## tetragonal MgPd5Hg2 (space group I4/mmm)
PET-MAD-S 1.6 (machine-learned potential) results
Hill-averaged shear modulus G_H: 26.38 GPa
Hill-averaged Young's modulus: 73.77 GPa
C11: 170.6 GPa
C12: 69.91 GPa
C13: 123.3 GPa
C33: 133.6 GPa

## orthorhombic AlB4P4Sb (space group Imm2)
MACE-MPA-0 (machine-learned potential) results
Hill-averaged shear modulus G_H: 53.54 GPa
Hill-averaged Young's modulus: 139.6 GPa
Voigt-Reuss-Hill Poisson ratio ν_VRH: 0.303
empirical-model Hv: 8.085 GPa
isotropic aggregate V_P: 7.232 km s⁻¹
polycrystalline transverse sound velocity: 3.842 km s⁻¹

## Pt5NiP (space group P4/mmm)
PET-OMat-S (machine-learned potential) results
Hill-averaged shear modulus G_H: 61.61 GPa
Hill-averaged Young's modulus: 168.7 GPa
Voigt-Reuss-Hill Poisson ratio ν_VRH: 0.369
isotropic aggregate V_P: 4.207 km s⁻¹
polycrystalline transverse sound velocity: 1.914 km s⁻¹
Debye temperature from elastic wave velocities: 260.3 K

## tetragonal Sc2MnAuC (space group P4/mmm)
LDA results
remark: not the ground state; doubtful
Hill-averaged shear modulus G_H: 80.40 GPa
Hill-averaged Young's modulus: 206.7 GPa
C11: 299.2 GPa
C12: 45.23 GPa
C13: 87.35 GPa
C33: 445.9 GPa

## tetragonal TaCo4Ga3 (space group I4/mmm)
PET-OMat-S (machine-learned potential) results
Hill-averaged shear modulus G_H: 73.00 GPa
Hill-averaged Young's modulus: 191.5 GPa
C11: 287.4 GPa
C12: 80.99 GPa
C13: 140.4 GPa
C33: 225.6 GPa

## monoclinic InSbSe2 (space group C2/m)
PET-MAD-S 1.6 (machine-learned potential) results
Hill-averaged shear modulus G_H: 11.13 GPa
Hill-averaged Young's modulus: 29.82 GPa
largest normal-mode wavenumber at the simulation cell's Brillouin-zone center: 212.4 cm⁻¹
Voigt-Reuss-Hill Poisson ratio ν_VRH: 0.340
isotropic aggregate V_P: 2.920 km s⁻¹
polycrystalline transverse sound velocity: 1.438 km s⁻¹

## rhombohedral La2PbI2 (space group R-3m)
PET-OMat-S+D3(BJ) (machine-learned potential) results
Hill-averaged shear modulus G_H: 10.30 GPa
Hill-averaged Young's modulus: 26.53 GPa
C11: 38.23 GPa
C12: 11.03 GPa
C13: 15.07 GPa
C33: 29.28 GPa

## rhombohedral K2InYI6 (space group R3)
PET-OMAD-S (machine-learned potential) results
Hill-averaged shear modulus G_H: 3.68 GPa
Hill-averaged Young's modulus: 10.01 GPa
C11: 19.67 GPa
C12: 11.66 GPa
C13: 10.15 GPa
C33: 11.64 GPa

## tetragonal CrCu3 (space group I4/mmm)
SevenNet-l3i5 (machine-learned potential) results
remark: not the ground state
Hill-averaged shear modulus G_H: 36.06 GPa
Hill-averaged Young's modulus: 98.79 GPa
C11: 155.9 GPa
C12: 111.7 GPa
C13: 114.8 GPa
C33: 143.9 GPa

## tetragonal CsCuO (space group I4/mmm)
PET-OMAD-S (machine-learned potential) results
Hill-averaged shear modulus G_H: 9.19 GPa
Hill-averaged Young's modulus: 24.78 GPa
C11: 44.03 GPa
C12: 19.48 GPa
C13: 16.79 GPa
C33: 50.50 GPa

## orthorhombic Pd7Cu (space group Fmmm)
GFN1-xTB (tight binding) results
Hill-averaged shear modulus G_H: 19.52 GPa
Hill-averaged Young's modulus: 55.94 GPa
Voigt-Reuss-Hill Poisson ratio ν_VRH: 0.433
isotropic aggregate V_P: 3.902 km s⁻¹
polycrystalline transverse sound velocity: 1.343 km s⁻¹
Debye temperature from elastic wave velocities: 182.3 K

## tetragonal niobium monosulfide (space group I41md)
PET-MAD-S 1.6 (machine-learned potential) results
Hill-averaged shear modulus G_H: 65.98 GPa
Hill-averaged Young's modulus: 175.7 GPa
E − E(NiAs-type): -2.14 meV atom⁻¹
Voigt-Reuss-Hill Poisson ratio ν_VRH: 0.331
isotropic aggregate V_P: 6.296 km s⁻¹
polycrystalline transverse sound velocity: 3.162 km s⁻¹